Simulation summary

Formula  Symmetry  Case  Theory  Remark  Result  lab value
Pd13S2 (023)  P-1, triclinic  -  r²SCAN  -  specific surface energy 1.1 J/m²  -
Sc2MoO6  P-31m  -  r²SCAN  -  mean atomic volume 13 Å^3/atom  -
SrCaCrTiO6  P4_2/n, tetragonal  -  r2SCAN+U  -  bulk modulus B_0 191 GPa  -
Mo5P3  Pmm2, orthorhombic  -  r2SCAN+rVV10  -  formation enthalpy -0.5 eV per atom  -
FeMoF6 (011)  Imma, orthorhombic  -  r2SCAN+U  may be polar  specific surface energy 0.6 J/m²  -
Fe9Ga7  Cmmm, orthorhombic  -  r²SCAN  -  shear modulus μ 58 GPa; Young's modulus of elasticity 153 GPa  -
CaLa2PtO6  P2_1/m, monoclinic  non-spin-polarized  r²SCAN  -  mean atomic volume 15 Å^3/atom  -
AlF3  Cmcm  -  r²SCAN  -  formation enthalpy -3.9 eV per atom  AlF3 (R-3c): formation enthalpy -1504 kJ/mol (298 K)
LaTiO2N  Pna2_1, orthorhombic  -  r2SCANh  -  calculated direct band gap 2.83 eV; calculated band gap with SOC 2.81 eV; crystal density 6.27 g/cc; formation energy ΔE_cp relative to the most competing phases 22 meV atom⁻¹  -
ScMnAl2Si2  P6_3/mmc, hexagonal  double counting: fixed, bands: r2scan, kelvin: 600  r2SCAN+DMFT at 600 K with a fixed double counting  -  relative DMFT spectral weight of the magnetic ions at the poorer gap edge (taken as 0 for no gap or a gap set by a wide band) 0.00 %  -
CoGaGeO5  P4/nmm, tetragonal  -  r2SCAN+U  -  formation enthalpy -1.5 eV per atom  -
NiIn2Sb3  I4cm, tetragonal  -  r2SCAN+rVV10  -  crystal density 7.40 g/cc; formation energy ΔE_cp relative to the most competing phases 277 meV atom⁻¹; atomization energy per atom 3.05 eV per atom; N(E_F) 0.32 per eV per atom  -
alpha-TeO2  P4_12_12, tetragonal  -  r²SCAN  -  formation enthalpy -1.1 eV per atom  formation enthalpy -77.69 kcal/mol (298 K)
Co2Ni2PdAs (010)  Cmcm, orthorhombic  -  GGA-PBEsol  -  specific surface energy 1.0 J/m²  -
Sr2ZnCoO4  P2_1/m, monoclinic  -  r2SCAN+U  -  formation enthalpy -2.3 eV per atom  -
Be2B  I4/mcm  -  r²SCAN  -  magnetic moment 0.0 Bohr magnetons per atom  -
ZrOsB2  Pnma  -  r²SCAN  -  shear modulus μ 137.7 GPa; Young's modulus of elasticity 351 GPa  -
WO(BO3)  Cmm2, orthorhombic  -  r2SCAN+U  -  crystal density 5.72 g/cc; formation energy ΔE_cp relative to the most competing phases 90 meV atom⁻¹  -
HgBeO2  P1, triclinic  -  r2SCAN+rVV10  -  magnetic moment 0.0 Bohr magnetons per atom  -
SrGa2Si4  Cmc2_1, orthorhombic  non-spin-polarized  r²SCAN  -  mean atomic volume 21 Å^3/atom  -
Sr2ZnO2(SeO4)  P2_1/c, monoclinic  -  r²SCAN  -  crystal density 4.51 g/cc; formation energy ΔE_cp relative to the most competing phases 36 meV atom⁻¹; atomization energy per atom 4.47 eV per atom  -
MoSe3  P2_1, monoclinic  -  r2SCAN+rVV10  -  crystal density 5.72 g/cc; formation energy ΔE_cp relative to the most competing phases 23 meV atom⁻¹; atomization energy per atom 4.07 eV per atom  -
orthorhombic LiMnO2  -  -  r2SCANh  -  calculated E_g 2.8 eV  -
perovskite KVF3  -  start: r²SCAN  spin-polarised G0W0 from r2SCAN  -  energy of the lowest unoccupied d state above the CBM (G0W0 from r2SCAN) 2.03 eV  -